Calculated properties

* tetragonal Sc3C4 (space group No. 128), As interstitial (As(i)): r2SCAN meta-GGA change of the cell's net moment with one As atom added 0.00 μB